r²SCAN run on O6PdRbTe (P312) finished: sizes of spin moments (with spin-orbit coupling, Pd) = 0.24 μB, net spin moment (with spin-orbit coupling) = 1.00 μB per formula unit
r2SCAN+U+rVV10 run on Cu2PuCl6 (P21/c) finished: sizes of spin moments (with spin-orbit coupling, Pu) = 3.76 μB, net spin moment (with spin-orbit coupling) = 3.85 μB per formula unit
r²SCAN run on HfNbSn (I4mm) finished: sizes of spin moments (with spin-orbit coupling, Nb) = 0.36 μB
r²SCAN run on AcO6PuZr (P-31c) finished: sizes of spin moments (with spin-orbit coupling, Pu) = 2.54 μB